DFT results

Q: What does ωB97M-V//ωB97X-D3(BJ) give for gaseous GaH2(OH2) (name: aquadihydridogallium)?
A: The Ga-centred 4p character of the orbital holding the additional electron in the fragmented anion is 50 %, the Ga-centred 4s character of the orbital holding the additional electron in the fragmented anion is 27 %, the H-centred 1s character of the orbital holding the additional electron in the fragmented anion is 19 % and the ⟨r²⟩^(1/2) of the extra electron's orbital in the dissociated anion is 2.0 Å.

Q: What does ωB97M-V//ωB97X-D3(BJ) give for gaseous GaH2(NH3) (name: amminedihydridogallium)?
A: The Ga-centred 4p character of the orbital holding the additional electron in the fragmented anion is 54 %, the Ga-centred 4s character of the orbital holding the additional electron in the fragmented anion is 25 %, the H-centred 1s character of the orbital holding the additional electron in the fragmented anion is 18 % and the ⟨r²⟩^(1/2) of the extra electron's orbital in the dissociated anion is 2.0 Å.

Q: What does ωB97M-V//ωB97X-D3(BJ) give for gaseous GaH3(OMe2) (name: (dimethyl ether)trihydridogallium) (remark: the ion is at best metastable)?
A: The Ga-centred 4p character of the orbital holding the additional electron in the fragmented anion is 81 %, the Ga-centred 4s character of the orbital holding the additional electron in the fragmented anion is 9 %, the H-centred 1s character of the orbital holding the additional electron in the fragmented anion is 7 % and the ⟨r²⟩^(1/2) of the extra electron's orbital in the dissociated anion is 2.2 Å.

Task: estimate the ωB97M-V//ωB97X-D3(BJ) result for gaseous Ga(NH3) (name: amminegallium).
Answer: Ga-centred 4p character of the orbital holding the additional electron in the fragmented anion 99 % and ⟨r²⟩^(1/2) of the extra electron's orbital in the dissociated anion 2.5 Å